Simulation summary

When Li2Ti3Pd2AuTlAl2 [Imm2] is calculated with B3LYP, the calculated min. direct gap is 1.33 eV, the calculated Eg (with SOC) is 1.29 eV, the mass density is 7.53 g/cc and the energy relative to competing phases is 55 meV/atom.

We ran HSE06+D3 on SmSbS3 [Pnma] (remark: 4f levels left out) and found that its calculated min. direct gap is 1.60 eV.

When ordered Mg2.5Zn0.5Sb2 [Pm] is calculated with HSE06, the calculated min. direct gap is 0.75 eV.

When the zinc beryllium oxide Zn2BeO3 [Imm2] is calculated with HSE06, the calculated min. direct gap is 3.57 eV, the mass density is 5.22 g/cc and the energy relative to competing phases is 76 meV/atom.

We ran HSE06 on the rubidium cadmium zinc arsenide Rb2CdZn4As4 [Cmcm] and found that its calculated min. direct gap is 1.03 eV.

We ran HSE06 on CuAl2Si2As5 [P1] and found that its calculated min. direct gap is 1.43 eV.

We ran r2SCAN+rVV10 on NaPrSeS [P4/mmm] (remark: 4f levels left out) and found that its calculated min. direct gap is 0.64 eV.

We ran HSE06 on Y4CoAl3W4O24 [P1] and found that its calculated min. direct gap is 3.85 eV and its calculated Eg (with SOC) is 3.76 eV.